Calculated properties

formula; space group; case; functional; (ρλ)_c [10⁻¹⁶ Ω m²]
Zr2Ru3In; P4/mmm; on the lattice of Ta2Ru3In; DFT-r2SCAN; 13.84